Simulation summary

With Stillinger-Weber (force field), we obtain for Hg2SSe in R3m (R3m order with 12% unlike pairs) an energy relative to the R3m order with 25% unlike pairs of 0.000 meV/atom.